{"compound": "Sc5Al3Ir4Co2Ni2", "space_group": "Pm, #6", "method": "r²SCAN", "density of states N(E) averaged over approximately E_F ± 0.4 eV [states/eV per atom]": 0.322, "spin polarisation in the vicinity of the Fermi level [%]": 39.63, "largest local spin magnetic moment μ_spin [μB]": 1.298, "E_mix (ref. Sc4Ir2CoNi and Al4Ir2CoNi, both R-3m) [meV per atom]": -29.62}
{"compound": "Mg3Zn5S5Se3", "space_group": "P3m1", "system": "neutral Zn-on-Mg antisite (site 3 of 3), 48-atom cell", "method": "LC-ωPBE", "theoretical largest E_g near the Fermi energy [eV]": 7.314, "theoretical HOMO-LUMO energy gap ΔE_HL [eV]": 7.314}
{"compound": "OsO2Cl2", "system": "F-on-Cl substitution in a sheet, site fraction 1/8", "method": "GGA-PBEsol", "density of states N(E) averaged over approximately E_F ± 0.4 eV [states/eV per atom]": 0.684, "spin polarisation in the vicinity of the Fermi level [%]": -0.22}
{"compound": "MgLa3Y2", "space_group": "P4/mmm", "method": "HSE06", "density of states N(E) averaged over approximately E_F ± 0.2 eV [states/eV per atom]": 1.062}
{"compound": "(100)-oriented CaHOF surface", "space_group": "Pmn2_1, #31", "system": "10.6 Å slab", "method": "PBEsol+D3(BJ)", "theoretical bandgap [eV]": 4.3}
{"compound": "Y4Ru3Ni", "space_group": "I4/mmm", "system": "(100) surface, 7.1 Å film", "method": "HISS", "remark": "doubtful", "density of states N(E) averaged over approximately E_F ± 0.2 eV [states/eV per atom]": 0.735}
{"compound": "vanadium thallium fluoride VTlF2", "system": "slab model of the (11-20) surface, ~10 Å thick, indexed on the ordered crystal's axes, outermost Tl replaced by Ga", "method": "HSE06", "WF [eV]": 2.9}
{"compound": "(100)-oriented Ag2GeS3 surface", "space_group": "Imm2, #44", "system": "3.8 Å slab", "method": "HSE06", "ionization potential [eV]": 6.2}
{"compound": "Cd4HgS3Se2", "space_group": "Cm, #8", "system": "Zn-on-Cd substitution (next to 4 Se), site fraction 1/12", "method": "mBEEF", "remark": "doubtful: it includes the strain energy of another functional's geometry", "substitutional energy [eV]": -0.1}
{"compound": "(110)-oriented intermetallic AgCuAl3 surface", "space_group": "I4mm, #107", "system": "7.9 Å slab", "method": "HSE06", "remark": "doubtful: it includes the strain energy of another functional's geometry", "specific surface energy [J/m2]": 1.1}
{"compound": "Mg2SiO4", "space_group": "Fd-3m", "system": "Ir substituting for Si, 1 in 4", "method": "GGA-PBEsol", "substitutional energy [eV]": 9.9}
{"compound": "(010)-oriented intermetallic TaPd2 surface", "space_group": "Immm, #71", "system": "7.7 Å slab", "method": "rev-vdW-DF2", "density of states N(E) averaged over approximately E_F ± 0.2 eV [states/eV per atom]": 0.816}